Simulation summary

DD-PBE0 on HSE06 geometries predicts that Ge on La's site in hexagonal La2O3 (P-3m1) (charge -2, spin 1/2, about C1 symmetry, nucleus: La with 7 O at 2.34 to 2.81 Å, 3.89 Å from the atom with the most spin) (remark: this charge is never the stable one; the isotropic part lacks core polarization) has an A_iso(¹³⁹La) of 15.1 MHz and an anisotropic ¹³⁹La hyperfine coupling constant b (A∥ = a + 2b) of 1.80 MHz.